Computed values

Q: What does r2SCAN+rVV10 give for monoclinic C$_{16}$H$_{21}$BrO (P2$_{1}$)?
A: The distance to the next valence band is 0.35 eV.